Simulation summary

Compound	Symmetry	Theory	Result
orthorhombic Rb$_{2}$CrSe$_{2}$	Ibam	r2SCAN+rVV10	Cr NQCC (absolute value) 16.6 MHz; highest ν$_{NQR}$(Cr) 8.34 MHz; electric field gradient (EFG) V$_{zz}$ at selenium nuclei -5.99 ×10²¹ V/m²; selenium electric field gradient (EFG) asymmetry parameter 0.99
tetragonal Ca$_{2}$Ni$_{4}$InGe$_{3}$	P$\bar{4}$m2	r²SCAN	In NQCC (absolute value) 152 MHz; highest ν$_{NQR}$(In) 25.3 MHz
monoclinic BiAlGeO$_{5}$	C2/c	r²SCAN	Al NQCC (absolute value) 13.0 MHz; highest ν$_{NQR}$(Al) 3.81 MHz; electric field gradient (EFG) V$_{zz}$ at germanium nuclei -4.92 ×10²¹ V/m²; germanium electric field gradient (EFG) asymmetry parameter 0.94; Ge NQCC (absolute value) 23.3 MHz; highest ν$_{NQR}$(Ge) 3.59 MHz
monoclinic Bi$_{2}$Hg$_{3}$S$_{2}$Cl$_{8}$	C2/m	r2SCAN+rVV10	S NQCC (absolute value) 14.4 MHz; highest ν$_{NQR}$(S) 7.24 MHz
monoclinic HfZrTiNi$_{3}$PdAs$_{4}$	Pm	r²SCAN	Zr NQCC (absolute value) 27.4 MHz; highest ν$_{NQR}$(Zr) 7.54 MHz; electric field gradient (EFG) V$_{zz}$ at titanium nuclei -1.79 ×10²¹ V/m²; titanium electric field gradient (EFG) asymmetry parameter 0.68; Ti NQCC (absolute value) 10.7 MHz; highest ν$_{NQR}$(Ti) 2.17 MHz
rhombohedral CaMg$_{2}$Zn$_{9}$	R$\bar{3}$m	r²SCAN	Mg NQCC (absolute value) 0.492 MHz; highest ν$_{NQR}$(Mg) 0.148 MHz
monoclinic Cs$_{2}$ZrBr$_{4}$F$_{2}$	C2/m	r2SCAN+rVV10	Zr NQCC (absolute value) 85.7 MHz; highest ν$_{NQR}$(Zr) 25.7 MHz; electric field gradient (EFG) V$_{zz}$ at bromine nuclei 14.3 ×10²¹ V/m²; bromine electric field gradient (EFG) asymmetry parameter 0.45; Br NQCC (absolute value) 107 MHz; highest ν$_{NQR}$(Br) 55.2 MHz
rhombohedral RbLaNb$_{6}$Cl$_{18}$	R3	r2SCAN+rVV10	La NQCC (absolute value) 5.77 MHz; highest ν$_{NQR}$(La) 1.24 MHz
tetragonal MgHf$_{2}$Co$_{2}$	P4/mbm	r²SCAN	Hf NQCC (absolute value) 1246 MHz; highest ν$_{NQR}$(Hf) 267 MHz; electric field gradient (EFG) V$_{zz}$ at cobalt nuclei 3.89 ×10²¹ V/m²; cobalt electric field gradient (EFG) asymmetry parameter 0.10; Co NQCC (absolute value) 39.5 MHz; highest ν$_{NQR}$(Co) 8.46 MHz
rhombohedral BaMgIn$_{2}$	R$\bar{3}$m	r²SCAN	Mg NQCC (absolute value) 7.83 MHz; highest ν$_{NQR}$(Mg) 2.35 MHz; electric field gradient (EFG) V$_{zz}$ at indium nuclei 1.12 ×10²¹ V/m²; indium electric field gradient (EFG) asymmetry parameter 0.00; In NQCC (absolute value) 21.0 MHz; highest ν$_{NQR}$(In) 3.49 MHz
Sr2Au7Zn	P-4m2	r²SCAN	Zn NQCC (absolute value) 2.79 MHz; highest ν$_{NQR}$(Zn) 0.837 MHz
trigonal Cs$_{2}$CaCdI$_{6}$	P$\bar{3}$m1	r2SCAN+rVV10	Ca NQCC (absolute value) 0.112 MHz; highest ν$_{NQR}$(Ca) 0.024 MHz; electric field gradient (EFG) V$_{zz}$ at cadmium nuclei -0.38 ×10²¹ V/m²; cadmium electric field gradient (EFG) asymmetry parameter 0.00; electric field gradient (EFG) V$_{zz}$ at iodine nuclei 18.8 ×10²¹ V/m²; iodine electric field gradient (EFG) asymmetry parameter 0.56
RbSbSeO6	P312	r²SCAN	O NQCC (absolute value) 8.90 MHz; highest ν$_{NQR}$(O) 2.46 MHz
Ba2ScPaS6	P21/c	r2SCAN+rVV10	Sc NQCC (absolute value) 1.94 MHz; highest ν$_{NQR}$(Sc) 0.414 MHz; electric field gradient (EFG) V$_{zz}$ at protactinium nuclei 1.81 ×10²¹ V/m²; protactinium electric field gradient (EFG) asymmetry parameter 0.96
monoclinic Bi$_{3}$TiTaO$_{9}$	P2$_{1}$	r²SCAN	Ta NQCC (absolute value) 700 MHz; highest ν$_{NQR}$(Ta) 149 MHz
triclinic KMnMo$_{2}$O$_{8}$	P$\bar{1}$	r2SCAN+U	Mn NQCC (absolute value) 20.9 MHz; highest ν$_{NQR}$(Mn) 6.26 MHz; electric field gradient (EFG) V$_{zz}$ at molybdenum nuclei -2.37 ×10²¹ V/m²; molybdenum electric field gradient (EFG) asymmetry parameter 0.39; Mo NQCC (absolute value) 1.26 MHz; highest ν$_{NQR}$(Mo) 0.368 MHz
trigonal TiMoAs$_{2}$	P$\bar{3}$m1	r²SCAN	Mo NQCC (absolute value) 2.54 MHz; highest ν$_{NQR}$(Mo) 0.763 MHz; electric field gradient (EFG) V$_{zz}$ at arsenic nuclei -3.98 ×10²¹ V/m²; arsenic electric field gradient (EFG) asymmetry parameter 0.00; As NQCC (absolute value) 29.9 MHz; highest ν$_{NQR}$(As) 15.0 MHz
CaAlSi2	P-3m1	r²SCAN	Al NQCC (absolute value) 2.93 MHz; highest ν$_{NQR}$(Al) 0.880 MHz
trigonal Ta$_{3}$SBr$_{4}$Cl$_{3}$	P3m1	r2SCAN+rVV10	S NQCC (absolute value) 2.07 MHz; highest ν$_{NQR}$(S) 1.03 MHz; electric field gradient (EFG) V$_{zz}$ at chlorine nuclei -6.35 ×10²¹ V/m²; chlorine electric field gradient (EFG) asymmetry parameter 0.33; Cl NQCC (absolute value) 12.5 MHz; highest ν$_{NQR}$(Cl) 6.39 MHz
rhombohedral Sc$_{4}$MgIr$_{2}$Ga	R$\bar{3}$m	r²SCAN	Ga NQCC (absolute value) 3.48 MHz; highest ν$_{NQR}$(Ga) 1.74 MHz
rhombohedral Mg$_{4}$ScNb$_{3}$N$_{8}$	R$\bar{3}$m	r²SCAN	Nb NQCC (absolute value) 22.8 MHz; highest ν$_{NQR}$(Nb) 3.71 MHz
orthorhombic Pt$_{3}$Ga$_{2}$As	Cmcm	r²SCAN	As NQCC (absolute value) 26.8 MHz; highest ν$_{NQR}$(As) 14.4 MHz
rhombohedral CuAu$_{4}$Zn$_{2}$Sn	R$\bar{3}$m	r²SCAN	Zn NQCC (absolute value) 12.7 MHz; highest ν$_{NQR}$(Zn) 3.81 MHz; electric field gradient (EFG) V$_{zz}$ at tin nuclei 9.88 ×10²¹ V/m²; tin electric field gradient (EFG) asymmetry parameter 0.00
Ca2Cu3InGa4	P-4m2	r²SCAN	In NQCC (absolute value) 72.5 MHz; highest ν$_{NQR}$(In) 12.1 MHz